Computed values

[r²SCAN] triclinic Ag3Al7 (P-1, no. 2): abs. cross section per particle volume (small sphere in water, 400–700 nm) = 6.9 μm²/μm³, abs. cross section per particle volume (small sphere in water, 700–1350 nm) = 1.8 μm²/μm³
[r²SCAN] monoclinic Sr2Au5Sn2 (C2/m, no. 12): abs. cross section per particle volume (small sphere in water, 400–700 nm) = 23 μm²/μm³, abs. cross section per particle volume (small sphere in water, 700–1350 nm) = 5.3 μm²/μm³
[r²SCAN] orthorhombic MgTiZnIn (Pmmm, no. 47): abs. cross section per particle volume (small sphere in water, 400–700 nm) = 14 μm²/μm³, abs. cross section per particle volume (small sphere in water, 700–1350 nm) = 4.7 μm²/μm³
[r²SCAN+rVV10] Ta2MoTe6 (C2/m): abs. cross section per particle volume (small sphere in water, 400–700 nm) = 8.9 μm²/μm³, abs. cross section per particle volume (small sphere in water, 700–1350 nm) = 5.3 μm²/μm³
[r²SCAN] TaCuZn (I4mm): abs. cross section per particle volume (small sphere in water, 400–700 nm) = 17 μm²/μm³, abs. cross section per particle volume (small sphere in water, 700–1350 nm) = 6.3 μm²/μm³
[r²SCAN] monoclinic V2Ga3Al4 (C2/m, no. 12): abs. cross section per particle volume (small sphere in water, 400–700 nm) = 7.6 μm²/μm³, abs. cross section per particle volume (small sphere in water, 700–1350 nm) = 2.4 μm²/μm³
[r²SCAN] orthorhombic Fe2B7 (Pbam, no. 55): abs. cross section per particle volume (small sphere in water, 400–700 nm) = 13 μm²/μm³, abs. cross section per particle volume (small sphere in water, 700–1350 nm) = 4.8 μm²/μm³
[r²SCAN] tetragonal NbCrPt2 (P4/mmm, no. 123): abs. cross section per particle volume (small sphere in water, 400–700 nm) = 8.5 μm²/μm³, abs. cross section per particle volume (small sphere in water, 700–1350 nm) = 4.4 μm²/μm³